With r2SCAN, we obtain for substitutional Mo at the Ir site of the Σ5 (310)[001] symmetric tilt grain boundary in CsCl-type IrAl (replacing the least crowded iridium atom, one solute atom for every 0.85 nm²) (remark: not checked against measurements) an energy of the segregated solute minus that of the solute on a substitutional site in bulk IrAl of -0.03 eV.